Computed values

| Compound | Symmetry | Theory | Energy of formation [eV/atom] |
|---|---|---|---|
| cubic NaLi<sub>2</sub>P | Fm-3m, No. 225 | PET-OMat-S (machine-learned potential) | -0.56 |
| monoclinic BaSrTiTe<sub>4</sub> | P2<sub>1</sub>/m, No. 11 | optB88-vdW | -1.35 |